DFT results

Task: estimate the PBEsol result for orthorhombic Br₂HMgNa [Pmmm] (remark: without LO-TO splitting).
Answer: top zone-centre optical mode 1516 1/cm

Q: What does PBE give for rhombohedral CGe₄Hf₂Si₃ [R3m] (remark: doubtful)?
A: The electronic DOS in a window of about ±0.2 eV centered on the Fermi energy is 0.435 states/eV per atom.

Task: estimate the PBE result for a sheet of Se₄SnTi.
Answer: lattice constant a 3.647 Å, lattice constant b 6.632 Å, average nearest-neighbor distance 2.614 Å, geometric thickness (center to center of the outermost atoms) 3.163 Å, minimum first-shell coordination distance d_min of Sn 2.724 Å and distance from Sn to its farthest first-shell neighbor 2.774 Å

Q: What does PBEsol give for SrCaHfNbO6 [I-4]?
A: The crystal density is 6.419 g cm⁻³, the average nearest-neighbor distance is 2.124 Å, the lattice constant a is 5.607 Å, the lattice parameter c is 8.147 Å and the mean Nb-site bond distance (CN = 6) is 2.016 Å.

Task: estimate the PET-OMat-S (machine-learned potential) result for NiAs-type AsTi.
Answer: heat of formation -0.9 eV atom⁻¹

Q: What does MACE-MPA-0 (machine-learned potential) give for Sc5Al3N8 [P2/m] (Pm order with 54% unlike pairs) (remark: without LO-TO splitting)?
A: The top zone-centre optical mode is 682 1/cm.

Q: What does LDA give for orthorhombic HfO₄Sn [Cmmm] (-0.8% isotropic strain within the (100) plane)?
A: The theoretical lowest direct band-gap energy E_dir is 2.546 eV.

Task: estimate the PBE result for hexagonal Be [P6₃/mmc].
Answer: electronic DOS in a window of about ±0.2 eV centered on the Fermi energy 0.057 states/eV per atom

Task: estimate the PBEsol result for trigonal AlGa₃In₂N₆ [P31m] (-1.5% [11̄00] uniaxial strain).
Answer: mean atomic volume 12 Å3/atom

Task: estimate the PBEsol result for SrHfMn2Ga10 [Pmmm].
Answer: theoretical electronic band gap 0.0 eV

Q: What does PBE give for cubic GeHf [F4̄3m] (remark: doubtful)?
A: The crystal density is 7.314 g cm⁻³.

Task: estimate the PBEsol result for hexagonal Co₃Ge₂SiTi₃ [P6̄] (at a pressure of 12 GPa).
Answer: electronic DOS in a window of about ±0.2 eV centered on the Fermi energy 0.719 states/eV per atom